Simulation summary

Within transition-state theory on ωB97M-V//r2SCAN+rVV10, the reaction O-H* + acetone → O-(acetone·H)* on amorphous Al2O3 with 7.2 OH per nm² (1.11 nm² cell, gas at 10 Pa) (remark: r2SCAN+rVV10 missed its lab check on sticking probabilities; includes a surface proton's move; one patch of a glass that a learned potential made; the slab has a lower form; with estimated vibrations) is found to have a log10 of the surface reaction rate constant relative to the adsorbed state, k in s⁻¹, T = 250 °C of -0.7.
Within transition-state theory on rev-vdW-DF2//r2SCAN+rVV10, the reaction O-H* + HfCp2Cl2 → O-Hf(C5H5)2Cl* + HCl (HfCp2Cl2 = dichlorobis(cyclopentadienyl)hafnium) at a full inhibitor layer of acetylacetone (enol) (bound by Hacac + OH* → C5H7O2* + H2O; 3.3 per nm²), less one molecule per cell, on a-HfO2 with a surface OH coverage of 6.7 per nm² (supercell area 1.19 nm², p_gas = 10 Pa) (remark: not checked against measurements; a higher saddle may lie on the way; from a constrained structure, not a true saddle; one patch of a glass that a learned potential made; the true top may be higher; with estimated vibrations) is found to have a log10 of the surface reaction rate constant relative to the adsorbed state, k in s⁻¹, T = 250 °C of -17.8.
The reaction [C2H5O]* + Mo(NtBu)2(NMe2)2 → NMe2* + [C2H5O]Mo(NtBu)2(NMe2) (Mo(NtBu)2(NMe2)2 = bis(tert-butylimido)bis(dimethylamido)molybdenum) at a full inhibitor layer of ethanol (bound by EtOH → C2H5O* + ½ H2; 6.7 per nm²) on bare TiN(100) surface (supercell area 1.78 nm², p_gas = 10 Pa) was studied in transition-state theory on optB88-vdW//r2SCAN+rVV10 (remark: not checked against measurements; from a constrained structure, not a true saddle; with estimated vibrations), where its log10 of the surface reaction rate constant relative to the adsorbed state, k in s⁻¹, T = 250 °C equals -38.8.
Within transition-state theory on optB88-vdW//r2SCAN+rVV10, the reaction HfCp(NMe2)3 → Hf(C5H5)(NMe2)2* + NMe2* (HfCp(NMe2)3 = (cyclopentadienyl)tris(dimethylamido)hafnium) at a full inhibitor layer of CF3COOH (bound by CF3COOH → C2O2F3* + ½ H2; 6.3 per nm²) on clean Ru(0001) (supercell area 1.57 nm², p_gas = 10 Pa) (remark: not checked against measurements; a surface atom is drawn up, over an unknown barrier; from a constrained structure, not a true saddle; its electronic state is in doubt; the adsorbed precursor is ionized, so this holds only at about one per cell; the top may be a constrained point on the way into the layer; with estimated vibrations) is found to have a log10 of the surface reaction rate constant relative to the adsorbed state, k in s⁻¹, T = 250 °C of -51.8.
The reaction N-H* + RuCp2 → N-Ru(C5H5)* + CpH (RuCp2 = bis(cyclopentadienyl)ruthenium) on OH/NH-covered β-Si3N4(0001), with 6.0 OH nm⁻² and 6.0 NH nm⁻² (supercell area 1.50 nm², p_gas = 10 Pa) was studied in transition-state theory on rev-vdW-DF2//r2SCAN+rVV10 (remark: this method missed its lab check on sticking probabilities; a higher saddle may lie on the way; a lower path may exist; a structure isn't fully relaxed; the slab has a lower form; with estimated vibrations), where its log10 of the surface reaction rate constant relative to the adsorbed state, k in s⁻¹, T = 250 °C equals -13.4.
The reaction HfCpCl3 → Hf(C5H5)Cl2* + Cl* (with one of the surface's OH pulled off it and onto the Hf, so that the unit has no bond to the surface; HfCpCl3 = trichloro(cyclopentadienyl)hafnium) on model native oxide of Cu: Cu2O(100), bridging OH coverage 5.6 per nm² (supercell area 1.43 nm², p_gas = 10 Pa) was studied in transition-state theory on HSE06-D3(BJ)//r2SCAN+rVV10 (remark: r2SCAN+rVV10 missed its lab check on sticking probabilities; an approximate top, which may be no true saddle; includes a rearrangement of the surface; with estimated vibrations), where its log10 of the surface reaction rate constant relative to the adsorbed state, k in s⁻¹, T = 250 °C equals 11.5.
The reaction Ru(tmm)(CO)3 → Ru(tmm)(CO)2* + CO (Ru(tmm)(CO)3 = tricarbonyl(trimethylenemethane)ruthenium) at a full inhibitor layer of CF3COOH (bound by CF3COOH + OH* → C2O2F3* + H2O; 3.4 per nm²), less one molecule per cell, on a-SiO2 with a surface OH coverage of 4.1 per nm² (supercell area 1.45 nm², p_gas = 10 Pa) was studied in transition-state theory on optB88-vdW//r2SCAN+rVV10 (remark: not checked against measurements; an unconfirmed saddle; one patch of a glass that a learned potential made; the slab has a lower form; with estimated vibrations), where its log10 of the surface reaction rate constant relative to the adsorbed state, k in s⁻¹, T = 250 °C equals -4.8.
Within transition-state theory on optB88-vdW//r2SCAN+rVV10, the reaction HfCp2Cl2 → Hf(C5H5)2Cl* + Cl* (HfCp2Cl2 = dichlorobis(cyclopentadienyl)hafnium) on clean C54-TiSi2(001) (supercell area 1.57 nm², p_gas = 10 Pa) (remark: r2SCAN+rVV10 missed its lab check on sticking probabilities; the adsorbed molecule has a nearly broken bond; the slab has a lower form; with estimated vibrations) is found to have a log10 of the surface reaction rate constant relative to the adsorbed state, k in s⁻¹, T = 250 °C of 7.8.